Computed values

- Cs2PdAuF6 [Fm-3m]: WC average DOS within approximately ±0.2 eV of the Fermi level 0.305 states/eV per atom
- Ge5STe4 [I4/mmm, No. 139]: PET-MAD-S 1.6 (machine-learned potential) mean atomic volume 25 Å3/atom
- SnSiGe2 [R3m]: SevenNet-0 (machine-learned potential) formation enthalpy 0.1 eV/atom
- PtNiGeSi [Pm], -1% biaxial strain in the (010) plane: PET-OMat-S (machine-learned potential) mean atomic volume 14 Å3/atom
- Li8Se3O [Pm-3m]: MACE-MPA-0 (machine-learned potential) formation enthalpy -1.3 eV/atom
- Ba3SrNb2O9 [P63/mmc, No. 194]: HSE06@PBE calculated band gap 5.2 eV
- Ca2HfSnO6 [I4mm, No. 107], at a pressure of 6 GPa: PET-MAD-S 1.6 (machine-learned potential) mean atomic volume 13 Å3/atom
- Fe2CoPt [Pmmm, No. 47]: LDA average DOS within approximately ±0.2 eV of the Fermi level 1.377 states/eV per atom, average v_F 2.517 10⁵ m/s, spin polarisation in the vicinity of the Fermi level -13.29 %, maximum spin magnetic moment on a single atom 2.433 μ_B
- PtSSe [P-6m2, No. 187]: PBE+D3(BJ) D_calc 9.054 g/cm^3, mean nearest-neighbour distance 2.505 Å, lattice parameter along the a axis 3.486 Å, c lattice constant 10.67 Å, mean distance between the platinum site and the 6 closest atoms 2.505 Å
- Fe3Ni5 [Pm, No. 6]: EAM (force field) (remark: without LO-TO splitting) highest Γ-point phonon frequency 309 cm⁻¹
- Ga7N4P3 [R3m, No. 160]: PET-OMAD-S (machine-learned potential) (remark: without LO-TO splitting) highest Γ-point phonon frequency 639 cm⁻¹
- Hf2ZrNbO8 [Pmm2, No. 25], biaxially strained by +2.4% in the (010) plane: LDA (remark: doubtful) average DOS within approximately ±0.4 eV of the Fermi level 0.256 states/eV per atom